Q: What does r2SCAN give for BaKPd$_{6}$ (#187)?
A: The heat of formation is -0.26 eV/atom.

Task: estimate the r2SCAN result for LaMnO$_{6}$Ti$_{2}$ (#26).
Answer: volume 11.8 Å3/atom